[MACE-MPA-0 (machine-learned potential)] CaMg3O4 (Cmmm): average volume per atom = 10.8 Å³/atom
[WC] NiAlGe (F-43m, #216): density of electronic states g(E) within roughly 0.2 eV on either side of the Fermi level = 0.343 states/eV per atom, average Fermi velocity = 8.910 10⁵ m/s
[r2SCAN] rubidium aluminate (I-42d, #122): heat of formation = -2.84 eV per atom
[rev-vdW-DF2] YWN3 (R3c, #161), ε_[11-20] = -2%, uniaxial: average volume per atom = 12.1 Å³/atom
[LDA] nitrogen (P63/mmc, #194), ε_[11-20] = +3%, uniaxial: average volume per atom = 18.1 Å³/atom
[HSE06] silver tetracyanoborate (P-43m, #215), ε_[111] = +0.75%, uniaxial: calculated direct gap Eg,dir = 6.088 eV
[HSE06] CsKIn2Pb2 (P4mm): average volume per atom = 38.9 Å³/atom
[rev-vdW-DF2] ordered W0.5Mo0.5Rh (Pmmm, #47): density of electronic states g(E) within roughly 0.2 eV on either side of the Fermi level = 0.525 states/eV per atom